Calculated properties

Compound	Symmetry	Case	Theory	Remark	Result
K₄Na₂PBi	P6̄m2	-	HSE	-	calculated density 2.614 g/cm3; average distance from each atom to its closest neighbor 3.287 angstrom; unit cell dimension a 5.488 angstrom; unit-cell edge length c 10.77 angstrom; Bi-site bond length averaged over the 3 nearest neighbours 3.168 angstrom
Ag₃PdNi	P2/m	external pressure of 4 GPa	HSE	doubtful	electron spin polarization in an energy window around EF -8.86 %; largest local magnetic moment (spin contribution) 1.030 μ_B
Cd₃HgSe₃Te	P3m1	-	r²SCAN	doubtful: the gap is so narrow that the bands may be crossed or inverted	theoretical lowest direct bandgap 0.093 eV
W₂PtIr	Amm2	-	LDA	-	DOS near EF (about ±0.2 eV) 0.756 states/eV per atom